{"compound": "LiCaMgSiN3", "space_group": "C2/m", "method": "PET-MAD-S 1.6 (machine-learned potential)", "bulk modulus K [GPa]": 106}
{"compound": "tetragonal Mg₂TiZr₂", "space_group": "I4/mmm", "method": "GGA-PBEsol", "bulk modulus K [GPa]": 68}